DFT results

gaseous SiMe2(OH)2⁺, doublet, cation of: dihydroxydimethylsilane
functional: ωB97X-D3(BJ)
angle subtended at Si by two O atoms: 114 deg